Task: estimate the HSE result for Na(Cd) in zinc-blende CdTe (ground-state configuration in each charge state) (remark: not checked against measurements).
Answer: relaxation volume (charge -1, Fermi level at the valence band top) 7.8 Å³, relaxation volume (charge -1, Fermi level at the conduction band bottom) -6.0 Å³, slope of the formation energy with tensile biaxial strain in the (001) plane (charge -1, Fermi level at the valence band top) -13 meV/% and slope of the formation energy with tensile strain under uniaxial stress along [110] (charge -1, Fermi level at the valence band top) -7 meV/%

Task: estimate the r²SCAN + T-matrix result for Ir on In's site in bixbyite In2O3 (Ia-3) (S6-symmetric In site, charge +1, 1 unpaired electron) (remark: not checked against measurements; the defect's scattering is probably a little low; a charged defect's resonance can depend on the cell's size; leaves out scattering by the defect's spin or reorientation).
Answer: lowest resonant phonon-scattering frequency (sharp or broad, from the scattering phase shifts) 3.7 THz

Task: estimate the r²SCAN ΔSCF on r²SCAN+rVV10 geometries result for an F atom (bonded to Ti of the surface) of reacted ClF3 (split into ClF2 (on O) and F (on Ti)) on pristine (101) facet of anatase TiO₂ (at a coverage of 0.86/nm²) (remark: its lab check passed, but had no case like this; other products may be lower).
Answer: core-level F 1s binding energy (from the vacuum level of the adsorbate-free surface, calibrated to one measured line) 689.38 eV

Q: What does rev-vdW-DF2 give for the reaction Ti(CH3)2Cp2(g) + 3/4 N2H4(g) → TiN(s) + 2 CpH(g) + 1/12 N2(g) + 2 CH3(g) + 1/3 NH3(g) (remark: this method missed its lab check, putting depositions too far uphill)?
A: The electronic reaction energy is 1.21 eV, the reaction free energy with each gas at 1 bar (200 °C) is -1.16 eV, the reaction free energy with each gas at 1 bar (300 °C) is -1.57 eV and the reaction free energy with each gas at 1 bar (400 °C) is -1.98 eV.

Task: estimate the rev-vdW-DF2 result for a GaS multilayer of 4 layers with stacking sequence AbbA, CaaC, AbbA, BccB (stacking written from the bottom layer up, anion sites capitalized) (remark: not checked against measurements).
Answer: mean electrostatic potential at layer 2's atoms minus layer 1's (from the bottom) 22.8 mV, mean electrostatic potential at layer 3's atoms minus layer 2's (from the bottom) -16.1 mV and mean electrostatic potential at layer 4's atoms minus layer 3's (from the bottom) -22.7 mV

Task: estimate the ωB97M-V//r²SCAN+rVV10 result for the reaction Zr* + F* + CH3COOH(g) → Zr(CH3COO)* + HF(g) at a top Zr atom (originally bonded to 6 F; already out on the surface, 6.4 Å from its lattice site) on fluorinated monoclinic ZrO2(-111), with 18.0 F per nm² (in a rebuilt form of the surface, 1.33 nm² cell) (remark: not checked against measurements; the surface has many rebuilt forms, and lower ones may exist; the surface is metastable, as it has a lower form).
Answer: reaction energy of the ligand's uptake -0.65 eV

Q: What does rev-vdW-DF2 give for Hf(CH3O)(MeCp) adsorbed on Si-terminated HfSi(210) (axes b < c < a)?
A: The shortest bond from adsorbate Hf to surface Si is 2.59 Å, the shortest bond from adsorbate Hf to surface Hf is 3.11 Å, the shortest bond from adsorbate O to surface Hf is 2.18 Å, the longest Hf-C bond length within the adsorbate is 2.52 Å, the longest C-C bond length within the adsorbate is 1.50 Å and the Hf-O bond length within the adsorbate is 2.06 Å.

Task: estimate the r²SCAN+rVV10 result for a C atom (in CH3; bonded to 3 H, and to 3 W of the surface) of the adsorbed product of the step AlMe3 → AlMe2* + Me* on W(110) with one threefold-site O atom per two top-layer W atoms (2×1 periodicity) (at a coverage of 0.88/nm²) (remark: the product may have lower forms).
Answer: shortest bond length C-H 1.10 Å, longest bond length C-H 1.11 Å, shortest bond length C-W (to the surface) 2.26 Å, longest bond length C-W (to the surface) 2.73 Å and height above the adsorbate-free surface's top heavy atom 0.7 Å